DFT results

Q: What does DFT-HSE06 give for Li substituting for Hg in Cd3HgS2Se2 [R3m] (1 in 4)?
A: The computed largest spacing between adjacent energy levels near the Fermi level is 1.511 eV and the computed occupied-unoccupied gap is 0.000 eV.

Task: estimate the DD-r²SCANH result for S substituting for Cl in Cs2OsO2Cl4 [I4/mmm] (6.25% S).
Answer: computed largest spacing between adjacent energy levels near the Fermi level 4.568 eV, computed occupied-unoccupied gap 4.568 eV, total spin magnetic moment of the cell 1 μ_B and largest local magnetic moment (spin contribution) 0.518 μ_B

Task: estimate the SCAN0 result for a neutral Ga vacancy in Mg2AuGaSe4 [I-42m] (32-atom cell) (remark: doubtful: the moment doesn't fit the electron count, so bands are partly filled on this k-mesh).
Answer: computed largest spacing between adjacent energy levels near the Fermi level 1.447 eV, computed occupied-unoccupied gap 0.000 eV, total spin magnetic moment of the cell 2 μ_B and largest local magnetic moment (spin contribution) 0.250 μ_B

When undoped GeSe2 (amorphous, glass) is measured, the optical gap is 2.24 eV (approximate).
Task: estimate the DD-PBE0 result for Cd substituting for Ge in GeSe2 [I-42d] (1 in 16).
Answer: computed largest spacing between adjacent energy levels near the Fermi level 1.958 eV